DFT results

compound; space group; case; theory; remark; result
orthorhombic AlGaRh4Sn2; Pmmm, orthorhombic; at the lattice parameters of Co4GaAlSn2; GGA-PBEsol; -; "mean distance to the nearest neighbour 2.561 Å; mean distance from the Rh site to its 8 nearest neighbours 2.577 Å"
tetragonal Pt4Ti3; I4/mmm, tetragonal; at the lattice parameters of Ti3Cu4; r²SCAN; -; "mean distance to the nearest neighbour 2.525 Å; mean distance from the Pt site to its first shell of neighbours 2.737 Å"
trigonal Ag2La2SiZn; P3m1, trigonal; at the lattice parameters of La2Ag2SiSn; r²SCAN; doubtful: two programs disagree under PBEsol; mean distance to the nearest neighbour 2.887 Å
tetragonal Au2CuS4Sb; I-42m, tetragonal; at the lattice parameters of Ag2CuSbS4; r²SCAN; -; "mean distance to the nearest neighbour 2.377 Å; mean distance from the Au site to its 4 nearest neighbours 2.509 Å"
monoclinic Al2BrIS2; Cm, monoclinic; +3.6% [010]/[100] shear strain; HSE06+D3; -; "mean distance to the nearest neighbour 2.310 Å; shortest distance from S to its first shell of neighbours 2.303 Å; longest distance from S to its first shell of neighbours 2.310 Å"
tetragonal InTiZr; I4mm, tetragonal; at the lattice parameters of ScZrIn; r²SCAN; -; "mean distance to the nearest neighbour 3.051 Å; mean distance from the Ti site to its 12 nearest neighbours 3.157 Å"
tetragonal B2Ru2Zn; P4/mbm, tetragonal; at the lattice parameters of MgRu2B2; r²SCAN; -; "mean distance to the nearest neighbour 2.211 Å; mean distance from the Zn site to its 14 nearest neighbours 2.640 Å"
orthorhombic Al3GaN4; Amm2, orthorhombic; +2% strain along [100], no Poisson relaxation; r²SCAN; -; "mean distance to the nearest neighbour 1.903 Å; shortest distance from Ga to its first shell of neighbours 1.954 Å; longest distance from Ga to its first shell of neighbours 1.956 Å"
cubic Ni3Sn; Pm-3m, cubic; at the lattice parameters of Ni3Ga; r²SCAN; -; "mean distance to the nearest neighbour 2.503 Å; mean distance from the Sn site to its 12 nearest neighbours 2.503 Å"
cubic HfTa; Fd-3m, cubic; at the lattice parameters of HfW; GGA-PBEsol; -; "mean distance to the nearest neighbour 2.845 Å; mean distance from the Ta site to its 8 nearest neighbours 2.845 Å"
hexagonal Si3Sn; P-6m2, hexagonal; at the lattice parameters of GeSi3; r²SCAN; -; "mean distance to the nearest neighbour 2.326 Å; mean distance from the Sn site to its 4 nearest neighbours 2.456 Å"
rhombohedral AlLaN4Sc2; R3m, rhombohedral; at the lattice parameters of YSc2AlN4; r²SCAN; -; "mean distance to the nearest neighbour 2.211 Å; mean distance from the La site to its 6 nearest neighbours 2.464 Å"
hexagonal Al2LaPt3; P6/mmm, hexagonal; +6.75% [0001]/[11-20] shear strain; r²SCAN; -; "mean distance to the nearest neighbour 2.629 Å; shortest distance from Al to its first shell of neighbours 2.492 Å; longest distance from Al to its first shell of neighbours 2.639 Å"
4H hexagonal elemental silver; -; +2.4% strain along [11-20], no Poisson relaxation; r²SCAN; -; "mean distance to the nearest neighbour 2.907 Å; shortest distance from Ag to its first shell of neighbours 2.907 Å; longest distance from Ag to its first shell of neighbours 2.980 Å"
orthorhombic zirconium monogermanide (ZrGe); Cmcm, orthorhombic; +3% equibiaxial strain in (001), other strain components zero; r²SCAN; -; "mean distance to the nearest neighbour 2.749 Å; shortest distance from Zr to its first shell of neighbours 2.805 Å; longest distance from Zr to its first shell of neighbours 3.121 Å"
tetragonal In5P4Sb; I-4m2, tetragonal; -3% equibiaxial strain in (001), other strain components zero; r²SCAN; -; "mean distance to the nearest neighbour 2.543 Å; shortest distance from Sb to its first shell of neighbours 2.719 Å; longest distance from Sb to its first shell of neighbours 2.719 Å"